Simulation summary

Task: estimate the ωB97X-D3(BJ) result for gaseous AlCl2(OH2)⁻ (singlet, in loosely held pieces, anion of: aquadichloroaluminium).
Answer: ZPVE 0.716 eV, ω_min (harmonic) 20 cm⁻¹ and highest harmonic frequency ω_max 3819 cm⁻¹

Task: estimate the ωB97X-D3(BJ) result for gaseous GaCl2(NSi2H6)⁺ (doublet, cation of: dichloro(disilylamido)gallium).
Answer: ZPVE 1.599 eV

Q: What does ωB97X-D3(BJ) give for gaseous ZnS⁺ (doublet, cation of: zinc monosulfide)?
A: The ZPVE is 0.026 eV and the harmonic vibrational frequency is 418 cm⁻¹.

Task: estimate the ωB97X-D3(BJ) result for gaseous YCp3⁻ (doublet, anion of: tris(cyclopentadienyl)yttrium) (remark: more diffuse functions might bind the anion more).
Answer: ZPVE 6.824 eV

Q: What does ωB97X-D3(BJ) give for gaseous HfCpH3⁺ (doublet, rearranged, cation of: (cyclopentadienyl)trihydridohafnium)?
A: The ZPVE is 2.870 eV.

Task: estimate the ωB97X-D3(BJ) result for gaseous CoCl2(SMe2) (name: dichloro(dimethyl sulfide)cobalt).
Answer: ZPVE 2.194 eV

Task: estimate the ωB97X-D3(BJ) result for gaseous PMe2(NCO) (name: (isocyanato)dimethylphosphine).
Answer: ZPVE 2.450 eV

Q: What does ωB97X-D3(BJ) give for gaseous SiF3 (name: silicon trifluoride)?
A: The ZPVE is 0.230 eV.

Q: What does ωB97X-D3(BJ) give for gaseous HfF2Cl (name: chlorodifluorohafnium)?
A: The ZPVE is 0.123 eV.

Q: What does ωB97X-D3(BJ) give for gaseous TiCl3I⁻ (doublet, anion of: trichloroiodotitanium)?
A: The ZPVE is 0.115 eV, the ω_min (harmonic) is 40 cm⁻¹ and the highest harmonic frequency ω_max is 434 cm⁻¹.

Task: estimate the ωB97X-D3(BJ) result for gaseous GaH3(SMe2)⁺ (doublet, in loosely held pieces, cation of: (dimethyl sulfide)trihydridogallium) (remark: DFT may falsely share the charge between the ion's pieces).
Answer: ZPVE 2.605 eV

Task: estimate the ωB97X-D3(BJ) result for gaseous SnH3I⁻ (doublet, anion of: trihydridoiodotin).
Answer: ZPVE 0.493 eV, ω_min (harmonic) 104 cm⁻¹ and highest harmonic frequency ω_max 1806 cm⁻¹